DFT results

Crystal  Space group  Method  Formation energy [eV per atom]
cubic HfTaCo4  F-43m  r2SCAN meta-GGA  -0.15